{"formula": "gas-phase protolysis Ru(C2H5)Cp(CO)2 + CH3OH → Ru(C2H5)(CH3O)(CO)2 + CpH", "xc": "ωB97X-D3(BJ)", "Ru-O distance (new bond in the first product) [Å]": 1.88, "Ru-O Mayer bond order (new bond in the first product)": 0.65, "Hirshfeld charge on the Ru in the first product [e]": 0.44, "H-C distance (new bond in the second product) [Å]": 1.11, "H-C Mayer bond order (new bond in the second product)": 0.92}
{"formula": "gaseous RuO2I", "case": "name: iododioxoruthenium", "xc": "ωB97X-D3(BJ)", "Ru-O distance (center to ligand) [Å]": 1.642, "Ru-I distance [Å]": 2.490, "I-Ru-O angle [degrees]": 115, "O-Ru-O angle [degrees]": 131}
{"formula": "gaseous RuOBr", "case": "name: bromooxoruthenium", "xc": "ωB97X-D3(BJ)", "remark": "a ground state's spin is unsure", "Ru-O distance [Å]": 1.662, "Ru-Br distance [Å]": 2.359, "Br-Ru-O angle [degrees]": 123}
{"formula": "the gas-phase reaction Ru(C2H5)Cp(CO)2 + Si(OH)(NH2)3 → Ru(OSi(NH2)3)Cp(CO)2 + C2H6", "case": "second reactant: a molecular model of a silanol on nitride; surface modeled: silicon nitride", "xc": "ωB97X-D3(BJ)", "Ru-O distance (new bond in the first product) [Å]": 2.04, "Ru-O Mayer bond order (new bond in the first product)": 0.67, "Hirshfeld charge on the Ru in the first product [e]": 0.41, "H-C distance (new bond in the second product) [Å]": 1.10, "H-C Mayer bond order (new bond in the second product)": 0.98}
{"formula": "gaseous Ru(OAc)", "case": "name: (acetato)ruthenium", "xc": "ωB97X-D3(BJ)", "Ru-O distance (center to ligand) [Å]": 2.218, "O-Ru-O angle [degrees]": 59}